First-principles data

ωB97M-V//ωB97X-D3(BJ) predicts that the gas-phase dissociation InFI⁺ → InI + F⁺ (remark: not checked against measurements) has a ΔE_diss(0 K) of 12.30 eV.

ωB97M-V//ωB97X-D3(BJ) predicts that MgF(NH₂)⁻(g) → MgF⁻(g) + NH₂(g) (remark: not checked against measurements) has a ΔE_diss(0 K) of 2.48 eV.

ωB97M-V//ωB97X-D3(BJ) gives the gas-phase dissociation Fe(CO)4(NH3)⁻ (in loosely held pieces) → Fe(CO)4⁻ + NH3 (remark: not checked against measurements; the double hybrid and the other functionals disagree) a ΔE_diss(0 K) of 0.20 eV.

ωB97M-V//ωB97X-D3(BJ) gives the gas-phase dissociation YHEt2⁻ (rearranged) → YHEt⁻ + C2H5 (remark: not checked against measurements) a ΔE_diss(0 K) of 2.43 eV.

ωB97M-V//ωB97X-D3(BJ) predicts that the gas-phase dissociation HfF4(OMe2)⁺ (in loosely held pieces) → HfF3(OMe2) + F⁺ (remark: not checked against measurements) has a ΔE_diss(0 K) of 14.08 eV.

ωB97M-V//ωB97X-D3(BJ) predicts that the gas-phase dissociation HOCH2CH2OH⁺ → HOCH2CH2O⁺ (rearranged) + H (parent molecule: ethylene glycol) (remark: not checked against measurements) has a ΔE_diss(0 K) of 1.32 eV.

ωB97M-V//ωB97X-D3(BJ) gives the gas-phase dissociation GeCl3(acac)⁻ → GeCl2(acac)⁻ (rearranged) + Cl (acac: acetylacetonato) (remark: not checked against measurements) a ΔE_diss(0 K) of 1.50 eV.

ωB97M-V//ωB97X-D3(BJ) gives the gas-phase dissociation WOCl3⁻ → WOCl2 + Cl⁻ (remark: not checked against measurements; a ground state's spin is unsure) a ΔE_diss(0 K) of 2.68 eV.

ωB97M-V//ωB97X-D3(BJ) predicts that the gas-phase dissociation GeCl3(OMe)⁻ → GeCl2(OMe) + Cl⁻ (remark: not checked against measurements) has a ΔE_diss(0 K) of 1.92 eV.

ωB97M-V//ωB97X-D3(BJ) gives the gas-phase dissociation Si(iPr)F2⁻ → Si(iPr)F⁻ + F (remark: not checked against measurements) a ΔE_diss(0 K) of 6.43 eV.

ωB97M-V//ωB97X-D3(BJ) predicts that the gas-phase dissociation SiHMeCl⁻ → SiHMe + Cl⁻ (remark: not checked against measurements) has a ΔE_diss(0 K) of 1.79 eV.

ωB97M-V//ωB97X-D3(BJ) predicts that the gas-phase dissociation GaMe2(NEtMe)⁺ → GaMe2 + NEtMe⁺ (rearranged) (remark: not checked against measurements) has a ΔE_diss(0 K) of 1.23 eV.